First-principles data

InGaZnO4 (amorphous, low density, 4.75 g/cm³), O atom (bonded to 2 In and 1 Ga; 3.01 Å from the defect) at an O vacancy (charge 0; the missing O was bonded to 2 In and 1 Ga; nearest metals Ga at 1.6 Å, In at 1.8 Å, In at 2.4 Å, Ga at 3.4 Å and In at 3.6 Å) by r²SCAN (remark: not checked against measurements; a learned potential made the glass; with the core hole its sign may differ) → O 1s XPS binding energy shift (initial-state approximation) referenced to the mean of all O sites in the defect-free film 0.28 eV, initial-state O 1s core-level shift (CLS) from the same atom's binding energy in the pristine structure 0.30 eV